Calculated properties

| formula | symmetry | method | density [g/cm³] | mean distance to the nearest neighbour [Å] | lattice constant a [Å] | lattice constant b [Å] | lattice constant c [Å] | mean distance from Ru to its 6 nearest neighbours [Å] |
|---|---|---|---|---|---|---|---|---|
| Ir3RuO8 | Immm | DFT (r2SCAN) | 10.56 | 1.953 | 6.297 | 6.342 | 6.344 | 1.973 |